amorphous In-Zn oxide (In:Zn = 5:1), O atom (bonded to 3 In; 3.63 Å from the defect) at an O vacancy (charge 0; the missing O was bonded to 3 In; nearest metals In at 1.8 Å, In at 1.9 Å, In at 2.2 Å, Zn at 3.4 Å and Zn at 3.5 Å) by DFT-r2SCAN (remark: such values missed their lab check; a learned potential made the glass; it may ionize in a larger cell; includes a lasting rearrangement of the glass) -> ¹⁷O C_Q 3.26 MHz, asymmetry parameter η of the electric field gradient tensor 0.38
a-InGaO (In:Ga = 1:5), Ga atom (neighbours O at 1.81, 1.82, 1.86 and 1.92 Å; nearest metal Ga at 2.76 Å; 2.17 Å from the defect) at an O vacancy (charge +2; the missing O was bonded to 1 In and 2 Ga; nearest metals Ga at 2.2 Å, In at 2.3 Å, Ga at 2.7 Å, Ga at 2.9 Å and Ga at 3.3 Å) by r2SCAN ΔSCF (remark: not checked against measurements; a learned potential made the glass; without the cell's charged background, about 0.2 eV higher per unit of positive charge) -> Ga 2p core-level shift (CLS) from the mean Ga binding energy in the pristine film 0.55 eV
C (Fd-3m), B_C–B_C, charge -1, spin 1/2, about D3d symmetry, nucleus: B with 3 C at 1.56 Å and 1 B at 1.77 Å, part of the defect and with the most spin, mean of 2 alike by DD-PBE0 on HSE06 geometries -> a_iso(¹¹B) 28.5 MHz, ¹¹B anisotropic hyperfine constant b (A∥ = a + 2b) 29.2 MHz, CQ(¹¹B) 1.97 MHz, net unpaired spin inside the atomic Voronoi polyhedron 0.302 electrons
(101)-oriented α-cristobalite SiO2 with surface concentrations of 2.4 × 10¹⁴ OSi(CH3)3/cm² and 2.4 × 10¹⁴ OH/cm², C atom (in C5H5F3O2; bonded to 2 C and O) of reacted trifluoroacetylacetone (enol) (turned into C6H8F3O2 (with CH3 from the slab, on Si)), 0.61 nm⁻² coverage by r2SCAN ΔSCF on r2SCAN+rVV10 geometries (remark: not checked against measurements; one of several forms of this termination; other products may be lower) -> core-level C 1s binding-energy shift (relative to C bonded to O and 2 C in gaseous Htfac, 1.31, 1.38 and 1.48 Å from its heavy neighbours) -2.30 eV, initial-state part of the C 1s shift (relative to C bonded to O and 2 C in gaseous Htfac, 1.31, 1.38 and 1.48 Å from its heavy neighbours) -1.62 eV, final-state (screening) part of the C 1s shift (relative to C bonded to O and 2 C in gaseous Htfac, 1.31, 1.38 and 1.48 Å from its heavy neighbours) -0.68 eV